Computed values

When ordered In0.5Al0.5N (space group No. 160) (+0.8% axial strain in the [0001] direction) is calculated with PET-OMAD-S (machine-learned potential), the elastic strain energy is 0.741 meV per atom and the uniaxial stress (+ tensile, − compressive) is 2.327 GPa.
We ran r2SCAN+rVV10 on a 2D sheet of ordered GeSe0.5Te0.5 (in-plane uniaxial ε = +2%, ⊥ shortest lattice translation) and found that its effective mass of electrons is 0.58 m_0.
We ran rSCAN on Na2MoO3 (space group No. 12) and found that its electronic density of states near the Fermi level (within about 0.4 eV) is 0.304 states/eV per atom.
When GaAlNP (space group P3m1) is calculated with r2SCAN+rVV10, the V/N is 15.4 A^3/atom.
When V2Te3 (space group No. 148) ((0001)-plane biaxial strain: -2%) is calculated with DFT-LDA, the net magnetization is 0.72 μB per atom.
We ran r2SCAN meta-GGA on HfTiVN3 (space group No. 107) ((001)-plane biaxial strain: +2.4%) and found that its electronic density of states near the Fermi level (within about 0.2 eV) is 0.572 states/eV per atom, its elastic strain energy is 23.48 meV per atom and its average in-plane stress (σ_xx + σ_yy)/2 (tensile > 0) is 14.42 GPa.
We ran HSE06@PBE on Rb2ZrF6 (space group No. 164) and found that its calculated VBM–CBM gap is 9.45 eV.
When Cu2Sb-type Mn2Sb ((001)-plane biaxial strain: -2.4%) is calculated with DFT (PBE), the lattice parameter a is 3.811 Å, the unit-cell parameter c is 6.611 Å, the ρ_calc is 8.014 g/cc, the average nearest-neighbor distance is 2.653 Å, the shortest center-to-vertex distance in the Sb coordination polyhedron is 2.702 Å and the d_max from Sb to its first coordination shell is 2.793 Å. As measured, unstrained Mn2Sb (C38, P4/nmm) has a = 4.08, c = 6.55 Å. As measured, unstrained Mn2Sb (tetragonal, P4/nmm) has a density of 7 g/cm³ (298 K).
When ordered Na0.5Li0.5TaSe3 (space group No. 146) is calculated with DFT (PBE) (remark: without LO-TO splitting), the highest-frequency Γ mode without LO–TO splitting is 265 cm-1.
When NbVO5 (space group Pnma) (+1.2% biaxial strain in the (001) plane) is calculated with DFT (PBEsol), the d_max from V to its first coordination shell is 1.747 Å and the ε_⊥ (normal to the (001) plane) is -1.459 %.
When ordered CGe0.6Si0.4 (space group No. 8) is calculated with DFT (PBE), the calculated direct gap E_g,dir is 1.146 eV.
When Ag3Au3Sn2 (space group Pm) (on the lattice of Ag3Cu3Sn2) is calculated with DFT (PBEsol), the electronic density of states near the Fermi level (within about 0.2 eV) is 0.248 states/eV per atom.
We ran PBE+D3(BJ) on B1 ZnO and found that its static relative permittivity is 25.6. Measurements on ZnO (P63mc) find a static permittivity of 8.5 (300 K).
When TaNbN2 (space group P2/m) (at 12 GPa) is calculated with DFT-LDA, the V/N is 10.0 A^3/atom.
We ran DFT (PBEsol) on Mn2NiGaN (space group No. 123) and found that its lattice parameter a is 3.713 Å, its unit-cell parameter c is 3.827 Å, its ρ_calc is 7.940 g/cc, its average nearest-neighbor distance is 2.022 Å, its shortest center-to-vertex distance in the N coordination polyhedron is 1.857 Å and its d_max from N to its first coordination shell is 1.913 Å.
When Fe5Rh4Ni (space group No. 83) is calculated with SCAN, the electronic density of states near the Fermi level (within about 0.2 eV) is 0.858 states/eV per atom, the degree of spin polarisation around E_F is -78.12 % and the largest atomic spin magnetic moment is 3.394 Bohr magnetons.
When Sn5SSe2Te2 (space group Imm2) (+3% biaxial strain in the (100) plane) is calculated with DFT (PBE), the elastic strain energy is 9.896 meV per atom and the average in-plane stress (σ_xx + σ_yy)/2 (tensile > 0) is 1.596 GPa.
When hexagonal K3Bi (space group No. 194) is calculated with PW91, the ΔH_f is -0.48 eV atom⁻¹. In the lab, it shows a formation enthalpy of -0.587 eV/atom (Na3Bi type, 298 K).
When delafossite ScCuO2 (space group R-3m) (+0.75% shear strain between [11-20] and [1-100]) is calculated with DFT (PBEsol), the lowest optical phonon frequency at Γ (imaginary shown as negative) is 131.0 cm-1, the mean high-frequency relative permittivity is 6.066 and the mean long-wavelength refractive index is 2.463.
When ordered ZnS0.5Se0.25Te0.25 (space group No. 156) (P3m1 ordering, 40% unlike pairs) is calculated with PET-OMat-S (machine-learned potential), the E − E(P3m1 order, 20% unlike pairs) is 0.720 meV per atom.
We ran TPSS on alpha-BeCl2 (space group Ibam) and found that its calculated direct gap E_g,dir is 7.139 eV.
We ran r2SCAN meta-GGA on BaSb2 (space group P21/m) (remark: doubtful) and found that its electronic density of states near the Fermi level (within about 0.2 eV) is 0.094 states/eV per atom.
We ran PET-OMat-S (machine-learned potential) on Ti5ZrN6 (space group P-3m1) and found that its c44 is 168.5 GPa, its isotropic Poisson ratio (VRH) is 0.263, its longitudinal wave speed c_L in a polycrystal is 9.017 km s⁻¹, its polycrystalline transverse sound velocity is 5.116 km s⁻¹ and its Debye characteristic temperature from elastic data is 785.1 K.
When wurtzite LiCl is calculated with PET-OMAD-S+D3(BJ) (machine-learned potential), the relative energy (rocksalt phase = 0) is 52.46 meV per atom.